Computed values

1. PdSe5 (palladium selenide) (P-1): r²SCAN+rVV10 formation energy -0.08 eV per atom
2. KNaV2O6 (potassium sodium vanadium oxide) (C2/c): DFT-r2SCAN formation energy -2.54 eV per atom
3. FeMoO4 (iron molybdenum oxide) (C2/m): DFT-r2SCAN formation energy -1.91 eV per atom; vs experimental value: FeMoO4 (phase not stated): formation enthalpy = -1075 kJ/mol (298 K)
4. LaCoBeSi2 (lanthanum cobalt beryllium silicide) (I-4m2): DFT-r2SCAN formation energy -0.53 eV per atom
5. CdTiO3 (cadmium titanium oxide) (P2_1/c): DFT-r2SCAN formation energy -2.49 eV per atom; vs experimental value: CdTiO3 (phase not stated): formation enthalpy = -1231.8 kJ/mol, or -2.5535 eV/atom (298 K)
6. Y2MnCoSi2 (P4/nmm): DFT-r2SCAN formation energy -0.69 eV per atom
7. NiPd2Be2 intermetallic (I4/mmm): DFT-r2SCAN formation energy -0.46 eV per atom
8. CdTiI6 (R3): r²SCAN+D4 formation energy -0.78 eV per atom
9. Zr2NBr2 (P-3m1): r²SCAN+rVV10 formation energy -1.70 eV per atom
10. LiCuSbO4 (Imma): DFT-r2SCAN formation energy -1.50 eV per atom
11. Eu3SBr4 (Amm2): r²SCAN+rVV10 formation energy -2.25 eV per atom
12. TlBiS2 (thallium bismuth sulfide) (R-3m): HSE06+D3 formation energy -0.46 eV per atom
13. quadruple perovskite AgCu3V4O12: DFT-r2SCAN formation energy -1.85 eV per atom
14. NaMnO2 (Cmc21): r²SCAN+U+rVV10 formation energy -2.02 eV per atom
15. Si2SeS3 (C2): r²SCANh formation energy -0.69 eV per atom
16. Al3BO6 (Pmn2_1): r²SCAN+U formation energy -3.18 eV per atom
17. Cs2SnGeBr6 (R3m): r²SCAN+rVV10 formation energy -1.29 eV per atom
18. K2HfS3 (potassium hafnium sulfide) (Fddd): DFT-r2SCAN formation energy -1.70 eV per atom
19. GeSiO4 (R3): DFT-r2SCAN formation energy -2.36 eV per atom
20. Ag3Cr2F12 (silver chromium fluoride) (P-31m): r²SCAN+U formation energy -2.10 eV per atom
21. MnNiAs (P4/nmm): DFT-PBE formation energy -0.24 eV per atom
22. Rb2HfF6 (I4/m): PBE0 formation energy -3.56 eV per atom
23. LiCl (P63mc): r²SCAN+rVV10 formation energy -2.11 eV per atom; vs experimental value: LiCl (phase not stated): formation enthalpy = -409 kJ/mol (standard enthalpy)
24. KAg3HgS3 (potassium silver mercury sulfide) (P-6c2): r²SCAN+rVV10 formation energy -0.39 eV per atom
25. Zr2TiO3 (zirconium titanium oxide) (P-62m): r²SCAN+U formation energy -2.81 eV per atom
26. Cu2SbTe (P21/c): DFT-r2SCAN formation energy -0.04 eV per atom
27. Cr2S (Fm-3m): DFT-r2SCAN formation energy -0.23 eV per atom
28. TiCrFe4Si2 (titanium chromium iron silicide) (I4_1/amd): DFT-PBE formation energy -0.48 eV per atom
29. Li5TlS4 (P-3m1): DFT-r2SCAN formation energy -1.17 eV per atom
30. Fe2O3 (C2/c): r²SCAN+U formation energy -1.62 eV per atom; vs experimental value: Fe2O3 (trigonal, R-3c): formation enthalpy = -822.2 kJ/mol (293 K)
31. BaFe2CmO5 (P4/mmm): r²SCAN+U formation energy -2.51 eV per atom
32. Cs2H17 (cesium hydride) (P3): DFT-r2SCAN formation energy -0.03 eV per atom